{"compound": "HfWN₂", "space_group": "P3̄m1", "method": "SevenNet-l3i5 (machine-learned potential)", "second-order elastic constant C44 [GPa]": 76.15, "Poisson's ratio (Voigt–Reuss–Hill average)": 0.363, "longitudinal sound velocity vl (polycrystalline) [km s⁻¹]": 5.628, "isotropic aggregate VS [km s⁻¹]": 2.613, "Debye temperature from elastic constants [K]": 390.6}
{"compound": "Zn₆S₄SeTe", "space_group": "P3m1", "method": "Stillinger-Weber (force field)", "second-order elastic constant C44 [GPa]": 27.95, "Poisson's ratio (Voigt–Reuss–Hill average)": 0.342, "longitudinal sound velocity vl (polycrystalline) [km s⁻¹]": 5.665, "isotropic aggregate VS [km s⁻¹]": 2.779, "Debye temperature from elastic constants [K]": 331.5}